Calculated properties

Task: estimate the HSE06 result for Al3CoCu2Hf2Zr(110) in Amm2, no. 38 (3.7 Å film).
Answer: computed VBM–CBM gap 0.17 eV

Q: What does HSE06 give for GePdTi(11-20) in P-6m2, no. 187 (10.6 Å film)?
A: The WF is 4.29 eV.